Computed values

According to HSE06, ZrCuCsSe3 [Cmcm] has a calculated widest band gap in the vicinity of the Fermi level of 1.034 eV and a calculated electronic gap between occupied and empty levels of 1.034 eV.